First-principles data

| formula | symmetry | case | theory | remark | E_surf [J/m2] |
|---|---|---|---|---|---|
| Au6AgSn8 | R-3 | (0001) surface, 12.5 Å film | r2SCAN+SOC | doubtful: it includes the strain energy of another functional's geometry | 0.34 |